Simulation summary

θ-CuGa2
functional: r²SCAN+rVV10
magnetization M: 0.0 Bohr magnetons per atom

Ba2Se7O16 in P1
functional: r2SCAN
magnetization M: 0.0 Bohr magnetons per atom